Calculated properties

[r2SCAN] MgGeP2O8 (space group C2/m), at 600 K: a-axis κph within one 100 nm crystallite = 4.0 W m-1 K-1, lattice thermal conductivity along the b axis within a single 100 nm grain = 5.5 W m-1 K-1, κL along c in a single 100 nm grain = 2.7 W m-1 K-1
[r2SCAN] LaB3O6 (space group C2/c), at 600 K: a-axis κph within one 100 nm crystallite = 3.9 W m-1 K-1, lattice thermal conductivity along the b axis within a single 100 nm grain = 1.7 W m-1 K-1, κL along c in a single 100 nm grain = 1.5 W m-1 K-1